DFT results

When Ge6InTe8 (space group R-3) (compare: mixture) is calculated with LDA against the same mixture relaxed again, the ΔE_LDA vs. competing-phase mixture is 82 meV per atom. When Mg2O4Si (space group Pbam) is calculated with HSE06, the minimum direct CB1–CB2 splitting near the CBM (HSE06, up to 5 eV) is 1.88 eV. We ran r²SCAN+rVV10 on Ga2GeTe (space group I-42d) (remark: no self-trapped carrier was found) and found that its EST(h⁺) is 0.00 eV. We ran r²SCANh on MoS32Ti15 (space group R-3m) (treated as non-magnetic) and found that its heat of formation is -1.45 eV atom⁻¹. When Al2N2O3SiSr(001) (space group P2_12_12_1) is calculated with DD-RSH-CAM, as a correction to r²SCAN, the electron affinity χ calculated with DD-RSH-CAM is -0.02 eV and the ionisation energy of the most stable surface (DD-RSH-CAM) is 6.74 eV. When Co5Fe (space group Cmmm) is calculated with r2SCAN, the cell volume per atom is 11.0 Å3/atom. When Li18O36ReTa17 (space group Amm2) is calculated with r2SCAN, the cell volume per atom is 9.5 Å3/atom. We ran r2SCAN on Cu30Si2H (space group P4/mmm) (no spin) and found that its density ρ is 8.79 g/cc, its cohesive energy per atom is 3.87 eV atom⁻¹ and its DOS(EF) is 0.281 per eV per atom.